Simulation summary

Q: What does LDA give for the (11-20) surface of LaYBi2 (R-3m) (11.3 Å film)?
A: The electron work function is 3.9 eV.

Task: estimate the r2SCAN result for a slab cut parallel to the (110) plane of PtSc (about 14 Å thick).
Answer: electron work function 3.6 eV

Task: estimate the PBEsol result for the (11-20) surface of Ga4BP4Sb (R3m) (5.7 Å film).
Answer: electron work function 4.7 eV

Task: estimate the MS-PBEl result for the (11-20) surface of NiCu3Al6 (P3m1) (8.2 Å film).
Answer: electron work function 4.6 eV

Task: estimate the LDA result for the (100) surface of Rh4Pt (I4/m) (9.0 Å film).
Answer: electron work function 5.2 eV

Task: estimate the r2SCAN result for CrPd4(110) surface (#87) (12.9 Å film) (remark: not the ground state).
Answer: electron work function 4.6 eV

Q: What does HSE12 give for Rh3Ru4(0001) surface (#176) (4.3 Å film)?
A: The electron work function is 5.2 eV.

Q: What does PBEsol give for CaGa3Zn(100) surface (#119) (4.2 Å film)?
A: The electron work function is 3.9 eV.

Task: estimate the PBEsol result for CuPt2Si2Sr(10-10) surface (#164) (7.2 Å film).
Answer: electron work function 4.4 eV

Task: estimate the HSE06 result for Cu3Si(111) surface (#221) (4.2 Å film) (remark: doubtful).
Answer: electron work function 4.6 eV

Task: estimate the r2SCAN result for Al5CuNi4(101) surface (#123) (8.5 Å film).
Answer: electron work function 4.4 eV

Task: estimate the r2SCAN result for the (10-10) surface of BaNi2Si (P63/mmc) (13.9 Å film).
Answer: electron work function 2.9 eV

Task: estimate the HSEsol result for Cr2W3(001) surface (#123) (7.6 Å film).
Answer: electron work function 4.4 eV

Task: estimate the HSE06 result for In2LaYZn2(11-20) surface (#164) (4.6 Å film).
Answer: electron work function 3.7 eV

Q: What does PBEsol give for Pt3V(311) surface (#221) (4.7 Å film)?
A: The electron work function is 5.1 eV.

Q: What does r2SCAN+SOC give for Nb5Ta2(0001) surface (#166) (19.9 Å film)?
A: The electron work function is 3.9 eV.